Computed values

compound & symmetry & theory & formation energy from the elements [eV atom⁻¹] \\
\hline
Mg3ZnO4 & C2/m & RPA@r2SCAN & -2.71 \\